hybrid DFT (HSE06) gives the Li_Mg–Li_Mg center in periclase (magnesium oxide) (charge -1, spin 1/2, about C2v symmetry, nucleus: Mg with 6 O at 2.07 to 2.13 Å, 2.13 Å from the atom with the most spin, mean of 2 alike) (remark: HSE06, which gave the structure, may spread the hole too far) an e²qQ/h for ²⁵Mg of 3.30 MHz, an asymmetry parameter of the electric-field-gradient (EFG) tensor of 0.11, a Voronoi spin population of the atom of -0.005 electrons, a local s-channel spin population (PAW-sphere projection) of -0.001 electrons, a net p-electron spin within the atom's projector augmented-wave sphere of -0.001 electrons and a d-projected spin magnetization within the atom's PAW sphere of -0.001 electrons.